DFT results

clean Si(001)-2x1, Sb top layer, reaction P (adatom) + Sb (top layer) → P (top layer) + Sb (adatom) (incorporation of an adatom), slab model with a 2.36 nm² lateral cell; r²SCAN+rVV10 (remark: not checked against measurements; includes a rearrangement of the surface); E_inc (negative = favorable): -0.89 eV